Computed values

1. GeSiON$_{2}$ (space group P2$_{1}$): r2SCAN + SOC energy separation of the spin-split valence bands 3 meV, energy separation of the spin-split conduction bands 0.00 meV
2. hydrogen iodide (space group C2/c): r2SCAN + SOC energy separation of the spin-split valence bands 0.00 meV, linear spin-splitting coefficient for holes 0.00 eV Å, energy separation of the spin-split conduction bands 0.00 meV, k-linear conduction-band spin-splitting coefficient 0.00 eV Å
3. YAlSe3 (space group Pm): r2SCAN + SOC energy separation of the spin-split valence bands 0.00 meV, linear spin-splitting coefficient for holes 0.20 eV Å, energy separation of the spin-split conduction bands 0.00 meV
4. (NH4)2SO4 (space group Pna21): r2SCAN + SOC energy separation of the spin-split valence bands 0.00 meV, energy separation of the spin-split conduction bands 0.00 meV
5. C$_{6}$H$_{6}$As$_{2}$Cl$_{4}$N$_{2}$ (space group P$\bar{1}$): r2SCAN + SOC energy separation of the spin-split valence bands 0.00 meV, linear spin-splitting coefficient for holes 0.00 eV Å, energy separation of the spin-split conduction bands 0.00 meV, k-linear conduction-band spin-splitting coefficient 0.00 eV Å
6. KLuSe$_{2}$ (space group R$\bar{3}$m): r2SCAN + SOC energy separation of the spin-split valence bands 0.00 meV, linear spin-splitting coefficient for holes 0.00 eV Å, energy separation of the spin-split conduction bands 0.00 meV, k-linear conduction-band spin-splitting coefficient 0.00 eV Å
7. YScO3 (space group Pnma): r2SCAN + SOC energy separation of the spin-split valence bands 0.00 meV, linear spin-splitting coefficient for holes 0.00 eV Å, energy separation of the spin-split conduction bands 0.00 meV, k-linear conduction-band spin-splitting coefficient 0.00 eV Å
8. beta-NaLiSO4 (space group P31c): r2SCAN + SOC energy separation of the spin-split valence bands 0.00 meV, energy separation of the spin-split conduction bands 0.00 meV